ordered ZnSe0.25S0.75 [P-43m, #215] by DFT-PBEsol (remark: doubtful: two programs disagree under PBEsol) => mean long-wavelength refractive index 2.527
LaYAl2O6 [R32], +1.2% uniaxial strain along [11-20] by DFT-PBEsol => mean long-wavelength refractive index 2.125